SiGeCO6 in P2, No. 3 was studied in revPBE+D3(BJ) (remark: doubtful: it includes the strain energy of another functional's geometry), where its E_mix (ref. Si2GeO6 and GeC2O6, both C222) equals -26.95 meV atom⁻¹.